Relaxed structures from a DFT study of O on C's site next to S on C's site in SiC (P63mc)

They can include metastable forms and reference structures, such as a clean host or a free molecule. Learned potentials proposed many of the starting structures, and made any amorphous part.

A periodic cell (C198OSSi200, charge +2), relaxed in DD-r2SCAN (15.1% exact exchange):
400
Lattice="15.3472 0 0 -7.6736 13.2911 0 0 0 20.0951" pbc="T T T"
Si -0.001 0.005 0.004
Si 3.076 0.041 0.019
Si 12.285 0.001 -0.002
Si 1.518 2.648 0.017
Si -1.534 2.663 0
Si 1.539 7.969 -0.002
Si -6.129 10.658 0
Si -3.065 10.652 0.003
O 5.113 2.702 1.581
C 6.156 0.009 1.867
C 15.333 0.001 1.89
C 3.09 0.124 1.912
C 7.765 2.635 1.859
C 1.389 2.666 1.888
C 10.758 2.662 1.878
C 13.769 2.666 1.884
S 6.064 5.249 1.869
C -3.071 5.334 1.877
C -0.049 5.34 1.879
C 3.017 5.267 1.874
C 9.243 5.33 1.871
C -4.605 7.995 1.884
C -1.543 7.997 1.883
C 1.539 7.958 1.884
C 4.587 7.981 1.876
C 7.691 8.002 1.878
C 0.003 10.63 1.88
C 3.064 10.629 1.878
C 6.135 10.63 1.884
C -6.123 10.675 1.885
C -3.072 10.674 1.888
C 1.55 13.276 1.876
C 4.602 13.287 1.884
Si 6.277 1.738 2.474
Si 9.271 1.737 2.512
Si -0.08 1.765 2.524
Si 12.27 1.767 2.516
Si -1.56 4.435 2.516
Si 1.431 4.43 2.508
Si 10.78 4.432 2.513
Si -3.071 7.105 2.514
Si -0.018 7.102 2.515
Si 3.064 7.055 2.525
Si 9.224 7.106 2.524
Si 1.535 9.736 2.514
Si -4.599 9.772 2.517
Si -1.542 9.766 2.515
Si 4.587 9.766 2.515
Si 7.692 9.792 2.517
Si 0.017 12.393 2.512
Si 3.076 12.394 2.513
Si 6.133 12.402 2.518
Si -6.132 12.454 2.527
Si -3.078 12.452 2.527
Si 4.106 3.957 2.641
Si 7.89 4.321 2.58
Si 6.137 7.306 2.586
Si 2.879 1.896 2.676
C 6.107 1.783 4.347
C -0.036 1.766 4.414
C 9.202 1.764 4.398
C 12.261 1.767 4.405
C -1.55 4.429 4.405
C 1.508 4.417 4.403
C 4.572 4.367 4.408
C 7.687 4.419 4.41
C 10.74 4.429 4.401
C -3.076 7.091 4.403
C -0.01 7.087 4.403
C 3.066 7.068 4.406
C 6.131 7.091 4.416
C 9.205 7.088 4.407
C 1.531 9.739 4.401
C 4.596 9.738 4.402
C 7.668 9.743 4.404
C -4.61 9.751 4.404
C -1.542 9.751 4.403
C -6.155 12.4 4.413
C -3.086 12.414 4.411
C -0.006 12.404 4.398
C 3.063 12.397 4.402
C 6.127 12.398 4.406
C 2.997 1.734 4.522
Si 7.666 2.641 5.03
Si 10.737 2.655 5.031
Si 13.788 2.657 5.037
Si -0.021 5.317 5.033
Si 3.039 5.3 5.037
Si 6.119 5.293 5.003
Si 9.223 5.324 5.044
Si 12.273 5.321 5.031
Si -4.603 7.981 5.03
Si -1.541 7.978 5.028
Si 1.524 7.968 5.027
Si 4.582 7.975 5.043
Si 7.681 7.98 5.044
Si -3.075 10.635 5.03
Si -0.005 10.628 5.026
Si 3.061 10.628 5.029
Si 6.131 10.63 5.031
Si 9.202 10.631 5.033
Si -1.547 13.283 5.016
Si 1.532 13.281 5.029
Si 4.595 13.286 5.03
Si 7.656 13.287 5.037
Si 4.563 2.615 5.075
Si 1.479 2.651 5.077
Si -4.634 13.263 5.073
C 6.133 0.002 6.899
C 4.598 2.638 6.934
C 7.662 2.649 6.901
C 1.509 2.658 6.942
C 10.734 2.656 6.908
C 13.798 2.658 6.916
C -0.011 5.314 6.912
C 3.06 5.304 6.91
C 6.128 5.304 6.885
C 9.203 5.314 6.912
C 12.27 5.317 6.91
C -1.541 7.974 6.908
C 1.53 7.969 6.907
C 4.596 7.968 6.913
C 7.667 7.971 6.913
C 10.738 7.974 6.91
C -3.075 10.632 6.91
C -0.004 10.63 6.906
C 3.065 10.628 6.908
C 6.132 10.628 6.91
C 9.201 10.628 6.913
C -4.614 13.273 6.941
C 1.53 13.287 6.907
C 4.597 13.287 6.91
C 7.664 13.287 6.916
Si 7.669 0.877 7.539
Si 10.738 0.882 7.539
Si 13.803 0.884 7.544
Si 6.131 3.535 7.541
Si 9.203 3.539 7.537
Si 12.268 3.545 7.543
Si -1.542 6.204 7.542
Si 1.524 6.198 7.542
Si 4.595 6.194 7.535
Si 7.664 6.197 7.534
Si 10.74 6.204 7.543
Si -3.073 8.86 7.541
Si -0.005 8.858 7.538
Si 3.061 8.858 7.542
Si 6.132 8.859 7.542
Si 9.205 8.859 7.544
Si -1.539 11.515 7.535
Si 1.53 11.514 7.539
Si 4.598 11.516 7.54
Si 7.667 11.515 7.544
Si 1.522 0.878 7.557
Si 4.596 0.868 7.557
Si -0.02 3.546 7.558
Si 3.055 3.534 7.552
Si -4.611 11.506 7.556
C 1.529 0.882 9.439
C 4.602 0.878 9.437
C 7.67 0.883 9.424
C 10.74 0.884 9.425
C 13.808 0.885 9.431
C -0.009 3.545 9.439
C 3.065 3.54 9.434
C 6.136 3.542 9.425
C 9.203 3.541 9.422
C 12.272 3.544 9.429
C -1.539 6.203 9.428
C 1.531 6.199 9.428
C 4.601 6.197 9.421
C 7.667 6.199 9.42
C 10.739 6.202 9.427
C -3.072 8.859 9.428
C -0.002 8.859 9.426
C 3.066 8.858 9.427
C 6.135 8.858 9.427
C 9.205 8.858 9.429
C -4.608 11.511 9.438
C -1.537 11.518 9.424
C 1.532 11.516 9.425
C 4.601 11.517 9.427
C 7.67 11.516 9.431
Si 7.671 2.655 10.045
Si 10.74 2.656 10.046
Si 3.065 5.314 10.049
Si 6.135 5.314 10.045
Si 9.205 5.315 10.043
Si 12.275 5.316 10.049
Si -4.606 7.975 10.049
Si -1.537 7.974 10.049
Si 1.531 7.973 10.049
Si 4.6 7.972 10.046
Si 7.67 7.973 10.045
Si -0.002 10.631 10.047
Si 3.067 10.631 10.047
Si 6.136 10.632 10.049
Si 1.533 13.288 10.045
Si 4.601 13.289 10.049
Si 1.527 2.656 10.055
Si 4.601 2.654 10.05
Si 13.806 2.657 10.054
Si -0.005 5.317 10.053
Si -3.07 10.63 10.052
Si 9.204 10.63 10.054
Si -4.609 13.285 10.056
Si -1.535 13.286 10.051
Si 7.668 13.288 10.055
C -0.001 0 11.937
C 3.069 -0.001 11.937
C 12.278 -0.001 11.931
C -1.535 2.658 11.935
C 1.534 2.658 11.935
C 4.605 2.657 11.932
C 7.675 2.657 11.927
C 10.745 2.658 11.927
C -3.068 5.318 11.931
C 0 5.318 11.935
C 3.069 5.316 11.931
C 6.139 5.316 11.927
C 9.209 5.317 11.925
C -4.603 7.976 11.931
C -1.534 7.976 11.932
C 1.535 7.974 11.932
C 4.603 7.973 11.928
C 7.674 7.975 11.928
C -6.139 10.633 11.935
C -3.067 10.633 11.934
C 0.001 10.632 11.93
C 3.069 10.632 11.93
C 6.139 10.633 11.931
C -1.533 13.289 11.932
C 1.536 13.289 11.927
Si 9.213 1.769 12.549
Si 7.676 4.431 12.548
Si 0 1.772 12.563
Si 3.068 1.771 12.558
Si 6.141 1.77 12.553
Si 12.279 1.771 12.557
Si -1.534 4.431 12.56
Si 1.534 4.43 12.559
Si 4.604 4.43 12.553
Si 10.746 4.43 12.552
Si -3.068 7.09 12.558
Si 0 7.09 12.56
Si 3.069 7.088 12.557
Si 6.14 7.091 12.55
Si 9.211 7.09 12.552
Si -4.603 9.748 12.56
Si -1.533 9.747 12.56
Si 1.536 9.746 12.557
Si 4.605 9.747 12.555
Si 7.674 9.749 12.557
Si -6.139 12.405 12.562
Si -3.068 12.404 12.56
Si 0.003 12.403 12.556
Si 3.071 12.404 12.556
Si 6.139 12.405 12.56
C 3.072 1.774 14.449
C 6.146 1.772 14.443
C 9.22 1.769 14.437
C 12.285 1.772 14.447
C -1.531 4.432 14.45
C 4.609 4.433 14.446
C 7.68 4.433 14.439
C 10.75 4.431 14.442
C -3.066 7.092 14.449
C 3.072 7.087 14.45
C 6.144 7.095 14.441
C 9.213 7.093 14.443
C 1.539 9.747 14.449
C 4.608 9.75 14.445
C 7.679 9.754 14.447
C 0.007 12.405 14.447
C 3.076 12.404 14.447
C 0.006 1.775 14.455
C 1.536 4.431 14.45
C 0.002 7.091 14.451
C -1.532 9.75 14.451
C -4.6 9.751 14.451
C -6.135 12.409 14.453
C -3.065 12.408 14.451
C 6.144 12.407 14.451
Si 7.69 2.655 15.041
Si 6.146 5.325 15.044
Si 9.219 5.319 15.05
Si 0.004 0.003 15.071
Si 3.073 0.002 15.067
Si 6.147 -0.001 15.06
Si 9.217 -0.001 15.06
Si 12.283 0.001 15.066
Si -1.53 2.66 15.068
Si 1.54 2.661 15.071
Si 4.608 2.657 15.051
Si 10.753 2.658 15.058
Si -3.065 5.32 15.063
Si 0.001 5.319 15.067
Si 3.069 5.314 15.06
Si -4.599 7.98 15.065
Si -1.532 7.978 15.068
Si 1.537 7.975 15.066
Si 4.607 7.981 15.055
Si 7.681 7.984 15.054
Si -6.133 10.639 15.069
Si -3.066 10.636 15.069
Si 0.005 10.633 15.066
Si 3.074 10.634 15.064
Si 6.143 10.637 15.065
C 6.152 0 16.949
C 9.221 0 16.948
C 4.617 2.658 16.943
C 7.703 2.654 16.923
C 10.758 2.66 16.945
C 6.151 5.33 16.94
C 9.225 5.321 16.936
C 4.609 7.983 16.943
C 7.684 7.991 16.941
C 0.007 0.005 16.958
C 3.077 0.009 16.956
C 12.286 0.002 16.953
C -1.526 2.662 16.954
C 1.546 2.663 16.966
C -3.063 5.322 16.95
C 0.003 5.32 16.954
C 3.07 5.308 16.955
C -4.598 7.984 16.953
C -1.531 7.981 16.955
C 1.54 7.974 16.954
C -6.13 10.645 16.959
C -3.065 10.641 16.958
C 0.008 10.633 16.953
C 3.076 10.634 16.952
C 6.145 10.638 16.953
Si 6.174 3.537 17.496
Si 4.591 6.216 17.537
Si 7.707 6.225 17.53
Si 1.539 0.89 17.586
Si 4.618 0.879 17.56
Si 7.691 0.883 17.562
Si 10.755 0.888 17.574
Si 13.819 0.89 17.582
Si 3.083 3.537 17.581
Si 9.232 3.549 17.555
Si 0.004 3.55 17.582
Si 12.289 3.55 17.575
Si -1.531 6.21 17.577
Si 1.534 6.203 17.578
Si 10.757 6.213 17.571
Si -3.063 8.87 17.582
Si 0.005 8.862 17.58
Si 3.071 8.865 17.574
Si 6.145 8.869 17.569
Si 9.22 8.876 17.577
Si -4.596 11.532 17.588
Si -1.525 11.517 17.576
Si 1.542 11.519 17.575
Si 4.61 11.522 17.578
Si 7.679 11.526 17.582
C 6.204 3.543 19.377
C 4.592 6.208 19.441
C 7.709 6.228 19.435
C 1.537 0.893 19.479
C 4.634 0.889 19.466
C 7.694 0.889 19.46
C 10.754 0.89 19.469
C 13.817 0.892 19.475
C 3.113 3.515 19.522
C 0.007 3.552 19.474
C 9.24 3.556 19.452
C 12.289 3.555 19.467
C -1.534 6.215 19.468
C 1.541 6.193 19.472
C 10.752 6.218 19.467
C -3.066 8.878 19.476
C 0.008 8.859 19.473
C 3.074 8.858 19.47
C 6.143 8.865 19.467
C 9.216 8.88 19.474
C -1.522 11.52 19.469
C 1.542 11.518 19.468
C 4.608 11.52 19.472
C 7.676 11.526 19.476
C -4.594 11.553 19.488
Si 6.16 5.329 19.788
Si 4.704 2.651 19.958
Si 7.735 2.656 20.051
Si 10.768 2.66 20.085
Si -3.062 5.327 20.087
Si -0.009 5.324 20.09
Si 3.062 5.301 20.092
Si 9.235 5.321 20.071
Si -4.597 7.991 20.092
Si -1.534 7.986 20.093
Si 4.608 7.987 20.077
Si 7.683 8.002 20.077
Si 0.01 10.63 20.09
Si 3.074 10.633 20.088
Si 6.142 10.642 20.091
Si -1.507 13.282 20.075
Si 1.554 13.285 20.084

A periodic cell (C198OSSi200, charge +1, net moment 1 μB), relaxed in DD-r2SCAN (15.1% exact exchange):
400
Lattice="15.3472 0 0 -7.6736 13.2911 0 0 0 20.0951" pbc="T T T"
Si 4.592 2.646 0.009
Si 1.53 2.652 0.001
Si 3.062 5.309 0
Si -4.62 13.278 0.007
Si -1.539 13.287 -0.002
C 15.291 0.012 1.838
C 9.202 10.626 1.83
C 9.196 0.002 1.877
C 12.247 0.004 1.866
C 1.531 2.641 1.89
C 4.588 2.633 1.897
C 7.666 2.655 1.883
C 10.731 2.661 1.877
C 13.796 2.66 1.875
C -0.003 5.308 1.883
C 3.063 5.303 1.886
C 6.127 5.301 1.883
C 9.199 5.316 1.88
C 12.27 5.32 1.881
C 7.66 7.947 1.851
C -1.537 7.971 1.882
C 1.53 7.967 1.883
C 4.595 7.967 1.885
C 10.736 7.981 1.88
C -3.068 10.635 1.877
C -0.003 10.631 1.881
C 3.059 10.631 1.878
C 6.109 10.637 1.85
C -4.645 13.254 1.928
C -1.54 13.288 1.878
Si 7.655 9.732 2.27
Si -6.235 12.39 2.389
Si 3.057 1.739 2.548
Si -0.019 1.779 2.488
Si 6.135 1.763 2.519
Si 9.2 1.773 2.51
Si 12.261 1.777 2.502
Si -1.543 4.433 2.506
Si 1.529 4.415 2.515
Si 4.591 4.407 2.517
Si 7.667 4.423 2.511
Si 10.737 4.431 2.506
Si -3.073 7.093 2.509
Si -0.004 7.08 2.511
Si 3.058 7.074 2.513
Si 6.12 7.066 2.5
Si 9.21 7.084 2.5
Si -1.532 9.742 2.512
Si 1.525 9.739 2.508
Si 4.58 9.737 2.498
Si -4.597 9.757 2.499
Si -3.058 12.399 2.531
Si -0.004 12.403 2.513
Si 3.046 12.405 2.504
Si 6.09 12.415 2.48
O -6.707 12.243 4.077
C -0.009 1.749 4.379
C 3.065 1.685 4.438
C 6.152 1.772 4.409
C 9.209 1.776 4.402
C 12.263 1.783 4.395
C -1.54 4.43 4.396
C 1.533 4.395 4.405
C 4.589 4.394 4.408
C 7.674 4.429 4.403
C 10.745 4.432 4.398
C 6.108 7.046 4.398
C -3.082 7.108 4.399
C 0 7.071 4.401
C 3.062 7.069 4.403
C 9.217 7.076 4.398
C -1.503 9.733 4.402
C 1.528 9.732 4.399
C 4.561 9.733 4.397
C -4.57 9.804 4.379
S 7.736 9.774 4.433
C -2.933 12.401 4.403
C 0.034 12.401 4.404
C 3.048 12.402 4.397
C 6.037 12.426 4.386
Si 6.203 0.01 5.038
Si 9.209 0.005 5.028
Si 12.21 0.03 5.026
Si 15.22 0.014 4.981
Si 1.547 2.615 5.032
Si 4.598 2.618 5.04
Si 7.677 2.659 5.03
Si 10.736 2.668 5.023
Si 13.801 2.662 5.017
Si -3.073 5.328 5.022
Si 0.003 5.3 5.024
Si 3.062 5.291 5.028
Si 6.119 5.268 5.031
Si 9.218 5.295 5.028
Si -4.609 8.02 5.024
Si -1.528 7.969 5.025
Si 1.528 7.961 5.025
Si 4.584 7.954 5.032
Si -3.001 10.645 5.039
Si 0.011 10.631 5.027
Si 3.027 10.633 5.026
Si 7.656 7.731 5.106
Si 5.922 10.732 5.1
Si -5.611 11.132 5.177
Si -4.436 13.176 5.18
C -7.641 13.276 6.849
C 6.17 0.009 6.927
C 9.221 0.006 6.913
C 12.277 0.006 6.907
C 1.541 2.65 6.909
C -1.529 2.658 6.898
C 4.622 2.663 6.923
C 7.685 2.664 6.915
C 10.748 2.664 6.906
C -3.068 5.324 6.904
C 0.004 5.311 6.906
C 3.071 5.309 6.91
C 6.143 5.315 6.913
C 9.215 5.32 6.909
C -4.601 7.996 6.9
C -1.529 7.973 6.906
C 1.536 7.971 6.907
C 4.602 7.97 6.908
C 7.675 7.965 6.929
C -3.034 10.636 6.927
C 0.013 10.634 6.911
C 3.068 10.634 6.909
C 6.125 10.643 6.926
C -6.112 10.687 6.927
C 3.149 0.042 7.03
Si 1.571 0.889 7.54
Si 10.745 0.897 7.546
Si 13.821 0.889 7.521
Si 0.008 3.541 7.535
Si 3.08 3.537 7.542
Si 6.148 3.546 7.547
Si 9.216 3.548 7.543
Si 12.281 3.551 7.534
Si -1.529 6.203 7.535
Si 1.537 6.198 7.538
Si 4.603 6.194 7.542
Si 10.746 6.215 7.534
Si -3.052 8.871 7.542
Si 0.003 8.862 7.539
Si 3.064 8.858 7.54
Si 6.129 8.855 7.542
Si 9.221 8.89 7.52
Si 1.536 11.524 7.543
Si 7.686 11.527 7.536
Si 4.657 0.914 7.596
Si 7.693 0.894 7.551
Si 7.679 6.184 7.561
Si -4.551 11.546 7.584
Si -1.512 11.525 7.554
Si 4.583 11.533 7.561
C 1.539 0.883 9.429
C 7.688 0.893 9.438
C 10.75 0.892 9.43
C 13.824 0.884 9.411
C 0.006 3.544 9.423
C 3.076 3.542 9.431
C 12.283 3.548 9.422
C 6.148 3.55 9.435
C 9.215 3.55 9.43
C -1.53 6.204 9.424
C 1.538 6.202 9.426
C 4.607 6.203 9.428
C 7.678 6.204 9.437
C 10.746 6.21 9.422
C -3.063 8.864 9.43
C 0.004 8.863 9.428
C 3.072 8.862 9.427
C 6.14 8.864 9.423
C 9.211 8.874 9.413
C -1.523 11.527 9.441
C 1.54 11.523 9.431
C 4.603 11.523 9.435
C 7.677 11.525 9.42
C 4.635 0.901 9.471
C -4.584 11.523 9.461
Si 0.007 0.003 10.05
Si 12.284 0.007 10.048
Si -1.529 2.661 10.041
Si 1.54 2.658 10.049
Si -3.065 5.321 10.044
Si 0.003 5.317 10.046
Si -4.6 7.982 10.044
Si -1.53 7.976 10.048
Si 1.536 7.974 10.049
Si 4.604 7.974 10.049
Si 7.68 7.982 10.044
Si 6.143 10.637 10.048
Si 3.087 0.008 10.06
Si 6.158 0.006 10.071
Si 9.217 0.004 10.055
Si 4.616 2.667 10.068
Si 7.682 2.663 10.056
Si 10.749 2.664 10.05
Si 3.072 5.315 10.05
Si 6.142 5.318 10.056
Si 9.216 5.32 10.052
Si -6.129 10.641 10.05
Si -3.055 10.635 10.063
Si 0.006 10.635 10.055
Si 3.068 10.633 10.054
C 0.002 0.002 11.931
C 3.074 0.005 11.941
C 6.148 0.001 11.948
C 9.213 0.001 11.936
C 12.282 0.003 11.929
C -1.532 2.658 11.925
C 1.538 2.659 11.932
C 4.608 2.665 11.946
C 7.677 2.661 11.937
C 10.746 2.661 11.931
C -3.068 5.319 11.927
C 0.002 5.316 11.929
C 3.071 5.317 11.933
C 6.14 5.319 11.936
C 9.211 5.319 11.932
C -4.604 7.979 11.928
C -1.532 7.975 11.931
C 1.537 7.974 11.931
C 4.606 7.976 11.93
C 7.676 7.978 11.927
C -6.138 10.636 11.932
C -3.062 10.633 11.942
C 0.005 10.633 11.937
C 3.071 10.633 11.933
C 6.141 10.634 11.928
Si 0.002 1.774 12.558
Si 3.072 1.776 12.566
Si 6.143 1.775 12.569
Si 9.211 1.774 12.562
Si 12.28 1.775 12.557
Si -1.533 4.432 12.555
Si 1.536 4.431 12.56
Si 4.605 4.434 12.568
Si 7.676 4.433 12.562
Si 10.746 4.433 12.559
Si -3.068 7.091 12.556
Si 0.001 7.088 12.559
Si 3.07 7.088 12.56
Si 6.141 7.091 12.558
Si 9.211 7.092 12.557
Si -4.601 9.749 12.559
Si -1.53 9.746 12.565
Si 1.536 9.745 12.562
Si 4.605 9.747 12.558
Si 7.676 9.749 12.558
Si -6.135 12.408 12.56
Si -3.064 12.407 12.567
Si 0.006 12.404 12.569
Si 3.072 12.406 12.559
Si 6.141 12.407 12.557
C -0.001 1.774 14.447
C 12.277 1.774 14.446
C -1.536 4.431 14.445
C 10.743 4.432 14.448
C -3.07 7.089 14.446
C -0.001 7.087 14.449
C 3.068 7.087 14.449
C 6.137 7.088 14.448
C 9.207 7.089 14.446
C -4.605 9.747 14.448
C 4.602 9.745 14.446
C 7.672 9.747 14.446
C -6.14 12.406 14.449
C 3.069 12.404 14.447
C 6.137 12.405 14.446
C 3.068 1.774 14.454
C 6.138 1.773 14.457
C 9.208 1.773 14.451
C 1.533 4.43 14.45
C 4.602 4.431 14.456
C 7.673 4.431 14.451
C -1.533 9.745 14.452
C 1.534 9.745 14.45
C -3.07 12.405 14.454
C 0 12.404 14.456
Si -0.002 0.002 15.064
Si 3.069 0.001 15.069
Si 6.138 0 15.074
Si 9.207 0 15.07
Si 12.275 0.001 15.062
Si -1.536 2.661 15.065
Si 1.533 2.659 15.07
Si 4.602 2.658 15.075
Si 7.672 2.659 15.072
Si 10.742 2.66 15.067
Si -3.07 5.317 15.066
Si -0.002 5.316 15.069
Si 3.067 5.315 15.072
Si 6.137 5.316 15.07
Si 9.208 5.317 15.066
Si -4.604 7.974 15.064
Si -1.535 7.973 15.069
Si 1.533 7.973 15.07
Si 4.601 7.973 15.066
Si 7.672 7.974 15.063
Si -6.139 10.633 15.063
Si -3.069 10.632 15.068
Si 0 10.631 15.072
Si 3.067 10.631 15.066
Si 6.136 10.632 15.061
C 12.27 0.001 16.945
C 15.341 0.001 16.949
C 13.808 2.661 16.949
C 7.668 7.97 16.948
C 10.742 7.972 16.949
C 3.063 10.63 16.95
C 6.131 10.631 16.946
C 9.205 10.631 16.949
C 3.065 -0.001 16.953
C 6.133 -0.001 16.959
C 9.203 -0.001 16.953
C 1.53 2.656 16.956
C 4.598 2.654 16.961
C 7.669 2.658 16.956
C 10.739 2.659 16.951
C -0.004 5.314 16.955
C 3.065 5.313 16.957
C 6.133 5.312 16.954
C 9.206 5.315 16.95
C 12.275 5.317 16.952
C -1.537 7.972 16.954
C 1.531 7.971 16.955
C 4.598 7.971 16.951
C -3.071 10.63 16.952
C -0.003 10.63 16.955
Si 1.531 0.884 17.578
Si 4.597 0.881 17.588
Si 7.668 0.885 17.581
Si 10.735 0.888 17.574
Si 13.801 0.889 17.567
Si -0.004 3.542 17.581
Si 3.065 3.541 17.585
Si 6.132 3.539 17.585
Si 9.203 3.543 17.579
Si 12.272 3.546 17.577
Si -1.538 6.201 17.581
Si 1.53 6.199 17.583
Si 4.598 6.198 17.58
Si 7.668 6.194 17.571
Si 10.74 6.201 17.577
Si -3.071 8.859 17.578
Si -0.003 8.858 17.582
Si 3.064 8.858 17.578
Si 6.131 8.857 17.567
Si 9.206 8.855 17.565
Si -4.603 11.519 17.57
Si -1.537 11.517 17.581
Si 1.529 11.518 17.579
Si 4.594 11.52 17.566
Si 7.666 11.518 17.561
C 1.525 0.879 19.473
C 4.59 0.875 19.486
C 7.665 0.885 19.47
C 10.729 0.889 19.464
C 13.791 0.891 19.454
C -0.005 3.539 19.474
C 3.063 3.537 19.478
C 6.127 3.534 19.477
C 9.199 3.543 19.47
C 12.268 3.546 19.468
C -1.539 6.199 19.473
C 1.53 6.197 19.474
C 4.597 6.197 19.474
C 7.664 6.187 19.461
C 10.736 6.201 19.47
C -3.073 8.859 19.471
C -0.004 8.858 19.473
C 3.063 8.858 19.472
C 6.129 8.856 19.461
C 9.201 8.851 19.456
C -4.603 11.516 19.461
C -1.537 11.517 19.47
C 1.527 11.519 19.47
C 4.586 11.523 19.457
C 7.661 11.517 19.452
Si 7.664 7.952 20.05
Si -6.136 10.631 20.035
Si 6.115 10.637 20.046
Si 9.197 0.001 20.087
Si 12.257 0.005 20.075
Si 15.32 0.007 20.053
Si 7.665 2.654 20.093
Si 10.733 2.66 20.087
Si 13.8 2.661 20.083
Si -0.005 5.312 20.093
Si 6.127 5.304 20.09
Si 9.203 5.311 20.087
Si 12.272 5.317 20.09
Si -1.538 7.971 20.092
Si 1.528 7.969 20.092
Si 4.594 7.967 20.086
Si 10.741 7.972 20.084
Si -3.066 10.631 20.089
Si -0.005 10.63 20.091
Si 3.056 10.631 20.085
